DFT results

Co2Ni2Al3In (I4mm, No. 107) by revPBE (remark: doubtful: it includes the strain energy of another functional's geometry) → energy of mixing from CoNiIn2 and CoNiAl2 in the P4/mmm structure 53.77 meV/atom